First-principles data

crystal & symmetry & system & functional & optical reflectance for 589 nm light [%] & refractive index at 589 nm & imaginary part of the refractive index at 589 nm & refractive index at 193 nm & imaginary part of the refractive index at 193 nm & experimental value \\
\hline
LaGaSn & P6/mmm & - & r2SCAN meta-GGA & 59.20 & 2.661 & 3.561 & 1.109 & 2.408 & - \\
InGeP & P6$_{3}$mc & under biaxial strain of -1.5% in the (11-20) plane & GGA-PBEsol & 68.86 & 3.108 & 4.800 & 0.539 & 2.337 & - \\
CaAgTe$_{2}$ & P4/mmm & - & r2SCAN meta-GGA & 10.68 & 1.524 & 0.674 & 1.756 & 1.807 & - \\
cadmium tin phosphide & P-4m2 & - & DFT-LDA & 32.98 & 3.490 & 0.817 & 1.094 & 2.476 & CdSnP2 (chalcopyrite, I-42d): refractive index 3.1 (at 1600 nm) \\